Compound; Symmetry; System; Theory; Remark; Result
otherwise H-covered Ge(110); -; band of the Ge-H stretch of GeH bonded to three Ge (one mode per cell) at the reacting site after the step GeH3* → GeH* + H2(g) (at two bonded surface atoms (Ge-GeH3 and Ge-H)), 1.4 nm² cell; r2SCAN+rVV10; the product may have lower forms; "harmonic wavenumber 2066 cm-1; anharmonic wavenumber (Morse estimate) 1984 cm-1; harmonic wavenumber with D in place of H 1471 cm-1"
an isolated pair of neutral Se and Cd atoms; -; lowest electronic state found, relative to the separate atoms; scalar-relativistic ωB97M-V; not checked against measurements; "interaction energy (0.7 Å apart) 791.3 eV; interaction energy (0.8 Å apart) 487.5 eV; interaction energy (0.9 Å apart) 298.3 eV; interaction energy (1 Å apart) 182.6 eV; interaction energy (1.1 Å apart) 113.5 eV; interaction energy (1.2 Å apart) 71.76 eV"
zinc-blende carborundum; -; B in an interstitial position, q = +1, defect density 1×10²⁰ cm⁻³, without phonon-carrier scattering; PBEsol (partly with r2SCAN force constants) + T-matrix and Boltzmann transport; "the same calculation in r2SCAN missed its lab check on dopants that give free carriers; the defect's scattering is probably a little low; may not be converged in the phonon mesh; from a small supercell, whose images affect the defect strongly"; "lattice thermal conductivity at 300 K (free paths limited by boundaries to 20 nm) 29.2 W/(m K); lattice thermal conductivity at 300 K (free paths limited by boundaries to 100 nm) 67.8 W/(m K); lattice thermal conductivity at 300 K (free paths limited by boundaries to 1000 nm) 143 W/(m K)"
gallium(III) nitride (GaN); P63mc, no. 186; "30° basal-plane Shockley partial, Burgers vector 1/3⟨1-100⟩, line along ⟨11-20⟩, glide plane (0001), core structure: Ga core: glide set, with its core atoms paired along the line; N core: glide set, unreconstructed, dipole array with cores 15 Å apart"; r2SCAN meta-GGA; "not checked against measurements; the cell has little or no gap, so it may not be converged"; "smallest bond angle (at the Ga core) 89 degrees; largest bond angle (at the Ga core) 126 degrees"
(001)-(2×1) surface of Si, clean away from the reaction site; -; "reaction GeH3* → GeH2* + H* (decomposition of an adsorbed fragment; the group's H moves to a surface Si atom that is three or more bonds from its site, and its Ge atom bonds to a surface Si atom that is two bonds from its site) at the two atoms of one dimer (Ge-GeH3 and Ge-H), 2.36 nm² supercell"; HSE06-D3(BJ)//r2SCAN+rVV10; "r2SCAN+rVV10 missed its lab check on barriers; a bare dimer is flat rather than buckled in some state; a lower path may exist; a spin crossing wasn't calculated; a structure isn't fully relaxed"; "activation barrier 0.70 eV; reverse barrier 1.45 eV"
dissociative electron capture by gaseous RuOCl4 to give RuOCl3⁻ and atomic chlorine; -; -; CCSD(T)//ωB97X-D3(BJ); "not checked against measurements; some of this molecule's thresholds have a large triples correction"; thermochemical threshold energy at 0 K -2.27 eV
CHCCHCCF2/θ-CuAl2(001) (Al-terminated); -; -; detailed balance with unit sticking on optB88-vdW//rev-vdW-DF2; the same calculation in rev-vdW-DF2 missed its lab check on binding energies; "log10 of the desorption rate constant in s⁻¹ (200 °C) -22.1; log10 of the desorption rate constant in s⁻¹ (300 °C) -14.8; log10 of the desorption rate constant in s⁻¹ (400 °C) -9.7"
Ag diffusion along the Σ5 (310)[001] symmetric tilt grain boundary in fcc Au; -; -; r2SCAN meta-GGA; this method missed its lab check; migration barrier of the pair of substitutional Ag and a vacancy on Au sites (along [001]) 0.57 eV
Al-substituted m-phase Hf0.5Zr0.5O2 (P21/c) with an Al cation fraction of 12.5% and a compensating O-vacancy fraction of 3.12%; -; zero external stress, random alloy modelled by one Hf14Zr14Al4O62 SQS; DFT (PBEsol); not checked against measurements; "shortest edge of the pseudocubic cell 5.051 Å; middle edge of the pseudocubic cell 5.162 Å; longest edge of the pseudocubic cell 5.240 Å"
oxygen vacancy (V_O) after addition of H and F, in the interfacial region of amorphous SiO2 on amorphous InGaZnO4 (model 2); -; in the amorphous SiO2, 0.4 Å away from interface 1; HSE06 hybrid DFT; "one site in one model; includes a wider rearrangement of the stack; its depth differs with its charge; not checked against measurements"; "passivation reaction energy (negative if exothermic) exchanging atoms with H2 molecules and F2 molecules (Fermi level at mid-gap of amorphous InGaZnO4) -7.00 eV; passivation reaction energy (negative if exothermic) from HF (Fermi level at mid-gap of amorphous InGaZnO4) -4.10 eV"
H* + RuH2(PF3)4* → H2* + RuH(PF3)4* on Ru/Si-terminated CsCl-type RuSi(110); -; -; harmonic transition-state theory on optB88-vdW//rev-vdW-DF2; "the same calculation in rev-vdW-DF2 missed its lab check on barriers; only an estimate, as no saddle converged"; "log10 of the forward rate constant in s⁻¹ (200 °C, per site at unit coverages) 8.8; log10 of the forward rate constant in s⁻¹ (300 °C, per site at unit coverages) 9.5; log10 of the forward rate constant in s⁻¹ (400 °C, per site at unit coverages) 10.0; log10 of the backward rate constant in s⁻¹ (300 °C, per site at unit coverages) 10.0"
8-formula-unit anatase TiO2 cell containing 1 Ba_Ti and 1 oxygen vacancy (V_O); -; lowest-energy configuration in the search, zero-stress geometry, symmetry P1, a ≤ b along the parent anatase axes, single-domain crystal at constant strain, 0 K; DFT (PBEsol); "the same calculation in r2SCAN+rVV10 missed its lab check; the anatase cell is probably only metastable; the anatase cell is partly reconstructed; a very soft mode makes the permittivity uncertain along one axis; functionals disagree over twofold along one direction; functionals give different space groups; the cell is polar, so this may be a frozen ferroelectric's response"; "mean static permittivity 127; static permittivity along a 321; static permittivity along b 36.4; static permittivity along c 22.9"
gas-phase dissociative ionization e⁻ + MoMe(CO) → MoMe⁺ + CO + 2 e⁻; -; -; PBE0-D3(BJ)//ωB97X-D3(BJ); not checked against measurements; thermochemical threshold energy at 0 K 8.42 eV
amorphous Al2O3 with 7.2 OH/nm²; -; "reaction [C2H3O2]* + Ru(tmm)(CO)3 → [C2H3O2]Ru(tmm)(CO)2* + CO (Ru(tmm)(CO)3 = tricarbonyl(trimethylenemethane)ruthenium) at a full inhibitor layer of acetic acid (bound by AcOH + OH* → C2H3O2* + H2O; 5.4 per nm²), less one molecule per cell,, surface cell area 1.11 nm²"; ωB97M-V//r2SCAN+rVV10; "not checked against measurements; one patch of a glass that a learned potential made; the reference layer relaxed to a lower form; the slab has a lower form"; "reaction energy (from the separated reactants to the adsorbed products) 0.40 eV; reaction energy (from the separated reactants to the separated products) 0.63 eV"
gas-phase reaction ZrCp(NMe2)3 → ZrCpH(NMe2)2 + MeN=CH2; -; -; transition-state theory on PBE0-D3(BJ); not checked against measurements; "log10 of the high-pressure rate constant in s⁻¹ (200 °C) -9.2; log10 of the high-pressure rate constant in s⁻¹ (300 °C) -5.3; log10 of the high-pressure rate constant in s⁻¹ (400 °C) -2.6"
gas-phase oxidative addition Ru(CH3)Cp(CO) + SiH2Cl2 → RuH(SiHCl2)(CH3)Cp(CO); -; -; ωB97X-D3(BJ); -; "Hirshfeld charge on the Ru in the first reactant 0.32 e; Si-H distance (reacting bond in the second reactant) 1.47 Å; Si-H Mayer bond order (reacting bond in the second reactant) 0.94; Hirshfeld charge on the Si in the second reactant 0.35 e"